Simulation summary

Calculations on crystalline silicon (Fd-3m) with 2.3×10²⁰ cm⁻³ of nitrogen impurities occupying 0.463% of the lattice sites (periodically repeated neutral impurity with 3m point symmetry, at the pure host's r2SCAN lattice constants) with r²SCAN (remark: not checked against measurements; another form is close in energy, and other methods may prefer it) yield a mean nearest-neighbor distance of N of 2.168 Å, a shortest nearest-neighbor distance of N of 1.846 Å, a longest nearest-neighbor distance of N of 3.134 Å, a displacement of N from the lattice site of 0.58 Å, a magnetic moment per dopant of 1 μB and a mean nearest-neighbor distance of the replaced atom in the undoped host of 2.357 Å.